Calculated properties

With r2SCAN, we obtain for Mg₃B₄ (P6/mmm) an E_form of -0.12 eV per atom.
Calculations on LiFe₃Co₃P₄ (P-6m2) with LDA yield an E_form of -0.76 eV per atom.
Calculations on rock-salt RbF (Fm-3m) with PBE0 yield an E_form of -2.75 eV per atom. Experimentally, it has a formation enthalpy of -557.7 kJ/mol (B1, 298.15 K).
Calculations on Cd₂TeS (Pna2₁) with HSEsol yield an E_form of -0.63 eV per atom.
Calculations on TbRu₂Si₂ (I4/mmm) with PBE yield an E_form of -0.90 eV per atom.
With r2SCAN, we obtain for UPt₂ (I4/mmm) an E_form of -0.96 eV per atom.
Calculations on Sr₂CoIrO₆ (I4/m) with r2SCAN yield an E_form of -1.96 eV per atom.
With r2SCAN, we obtain for Ti(HF₂)F₂ (C2/m) an E_form of -2.95 eV per atom.
With r²SCAN+rVV10, we obtain for PaCI (R-3m) an E_form of -0.89 eV per atom.
With r2SCAN, we obtain for Mn2FeSbO6 (R3) an E_form of -1.79 eV per atom.
With r²SCAN+D4, we obtain for β-silver bismuth diselenide an E_form of -0.33 eV per atom. Measurements on AgBiSe2 (P-3m1) find a formation enthalpy of -0.244 eV/atom (298 K, EMF).
With r2SCAN, we obtain for Ba₂LaBiO₆ (C2/m) an E_form of -2.60 eV per atom.